Calculated properties

Task: estimate the r²SCAN result for the neutral Ga_Al defect (5-fold site) in ordered CaGa2.5Al1.5 in P-4m2 (simulation box of 30 atoms).
Answer: average outward movement of the atoms coordinating the defect site -0.029 Å and greatest distance moved by any host atom 0.063 Å